Simulation summary

| crystal | case | theory | stockholder (Hirshfeld) charge on Cr [e] | min. signed Hirshfeld charge on one CO ligand [e] | maximum Hirshfeld ligand charge q_max(CO) [e] | total Hirshfeld charge q of the PH3 moiety [e] | Hirshfeld spin on Cr | lowest integrated Hirshfeld spin density on a single carbonyl ligand |
|---|---|---|---|---|---|---|---|---|
| gaseous Cr(CO)5(PH3)⁺ | doublet, cation of: pentacarbonyl(phosphine)chromium | ωB97X-D3(BJ) | 0.25 | 0.08 | 0.12 | 0.33 | 0.86 | 0.02 |